Computed values

formula; space group; theory; result
La4AuSe2S; P2/m, #10; r2SCAN+rVV10; elastic modulus c46 14.2 GPa
Zr2Ru5B2Sb; P4/mbm, #127; DFT-r2SCAN; "ω_p 2.60 eV; root-mean-square Fermi velocity 3.37 ×10⁵ m/s; ρλ 27.5 ×10⁻¹⁶ Ω m²; ħω_p,min 1.72 eV; plasma frequency along the direction where it is highest 3.78 eV; resistivity × MFP along the best axis 14.6 ×10⁻¹⁶ Ω m²"
CaCu5-type GdFe5; P6/mmm; DFT-r2SCAN; "Gd 5d partial density of states at the Fermi level per eV per Gd atom 0.38; Gd 4f partial density of states at the Fermi level per eV per Gd atom 0.012; Fe 3d partial density of states at the Fermi level per eV per Fe atom 0.63"
Li5H4F; R-3m, #166; DFT-r2SCAN; band gap E_g neglecting spin-orbit coupling (r2SCAN) 4.31 eV
TbPtSi; Pnma, #62; DFT-r2SCAN; "mean Tb Bader volume 15.8 Å^3; mean Pt Bader volume 24.4 Å^3; mean Si Bader volume 15.9 Å^3"
NaOsAsO6; C2, #5; DFT-r2SCAN; "O 2p orbital occupancy per atom 4.8; VBM-referenced center of mass of the occupied O 2p partial DOS -3.77 eV"
Ba3Fe2IrO9; P-3m1, #164; r2SCAN + spin-orbit coupling; "magneto-crystalline anisotropy energy density K_MCA 0.96 MJ/m³; E_MCA 0.39 meV per magnetic atom"
La2Pd2Pt5Sb; P4/mbm, #127; DFT-r2SCAN; product of resistivity and electron mean free path along the least favourable axis 40.5 ×10⁻¹⁶ Ω m²
ZrTiCo; P4/nmm, #129; DFT-r2SCAN; "color coordinate L* 77; a* 5; yellowness (b*) -2; C* (CIELAB color) 6"
DyMoC2; Pnma, #62; DFT-r2SCAN; "EFG V_zz (Mo) 6.86 ×10²¹ V/m²; Mo quadrupolar asymmetry parameter η_Q 0.81; magnitude of the Mo quadrupole coupling constant 3.65 MHz; highest Mo NQR frequency 0.996 MHz"
Cs3MnBr5; I4/mcm; r2SCAN+U+rVV10; "Cs 5p orbital occupancy per atom 6.0; VBM-referenced center of mass of the occupied Cs 5p partial DOS -6.79 eV; Mn 3d orbital occupancy per atom 5.2; VBM-referenced center of mass of the occupied Mn 3d partial DOS -2.93 eV; Br 4p orbital occupancy per atom 5.7; VBM-referenced center of mass of the occupied Br 4p partial DOS -1.28 eV"
CaNiF6; R-3, #148; r2SCAN+U shifted to the HSE06 gap; "refractive index at 589 nm (E ⊥ c) 1.71; c-axis refractive index at 589 nm 1.73"
SrTaRh2; P4/mmm, #123; DFT-r2SCAN; "ε″ (interband, 0.5 eV) 28; ε″ (interband, 0.75 eV) 40; ε″ (interband, 1 eV) 35; ε″ (interband, 1.25 eV) 23; ε″ (interband, 1.5 eV) 18; ε″ (interband, 2 eV) 16"
LiCuIn2Te4; I-4, #82; DFT-HSE06; "calculated lowest direct bandgap 1.58 eV; calculated E_g (with SOC) 1.31 eV; calculated E_g^dir (with SOC) 1.31 eV"
Sc2TaMn5B2; P4/mbm, #127; DFT-r2SCAN; "Sc 3d partial density of states at the Fermi level per eV per Sc atom 0.47; Ta 5d partial density of states at the Fermi level per eV per Ta atom 0.28; Mn 3d partial density of states at the Fermi level per eV per Mn atom 0.51; B 2p partial density of states at the Fermi level per eV per B atom 0.099"
Ag2SnF8; C2/m; r2SCAN shifted to the HSE06 gap; "calculated absorption onset relative to the band gap 0.12 eV; direct absorption onset at α = 10 μm⁻¹ 2.78 eV; direct absorption coefficient at 589 nm 0.00 per μm; ideal solar cell efficiency η (thickness L = 0.5 μm, direct absorption) 8.1 %"